First-principles data

Crystal & Symmetry & Functional & Result \\
\hline
trigonal CsF6GaV & P312, No. 149 & DFT-HSE06 & maximum absolute site-projected moment within V spheres 2.29 μ_B \\
tetragonal Cu5La4Sb8 & P4mm, No. 99 & DFT-r2SCAN & absorption cross section per unit volume of a small sphere in water from 400 to 700 nm 13 μm²/μm³; absorption cross section per unit volume of a small sphere in water from 700 to 1350 nm 5.9 μm²/μm³ \\